## atomic H/Ru(0001), clean surface, coverage 0.99 per nm²
r2SCAN+rVV10 results
d$_{min}$(H_ads-Ru_surf): 1.89 Å